Computed values

Crystal & Case & Functional & Remark & Result \\
\hline
Sn-segregated Mo(001)/TiN(001) coincidence interface & A = 0.79 nm² per solute, coincidence lattice of 8:9 surface meshes, azimuthal rotation 45°, TiN strained by -0.7% and -0.7% & r2SCAN & not checked against measurements; an idealized interface, with no sites tried inside the TiN & ΔE_seg (free surface) for a solute moving from a bulk Mo substitutional site onto the TiN fracture surface, negative if bound -0.09 eV \\
Ta at the Σ17 (530)[001] symmetrical tilt grain boundary in body-centred cubic Mo & 1 solute atom per 0.87 nm² & r2SCAN & not checked against measurements & free-surface segregation energy, ΔE_seg^FS, relative to substitutional solute in bulk Mo, for the lowest-energy site on either fracture surface (negative = segregation favored) -0.01 eV \\